Calculated properties

At the RPBE level, a Si dangling bond (backed by one Ge, one O and one Si) near the interface of HfO2/SiO2 on Si0.75Ge0.25(001) strained to Si (0.6 Å into the Si0.75Ge0.25 from interface 1, the upper (001) face of Si0.75Ge0.25 against SiO2, total charge 0, reaction: Si-H + H2S → Si-SH + H2) (remark: one path at one site in one model; an end point may not be fully relaxed; the reactants have a lower arrangement; not checked against measurements) shows a reactant-state energy measured from the neutral passivated site and a gas-phase H2S molecule at infinite separation of -0.22 eV.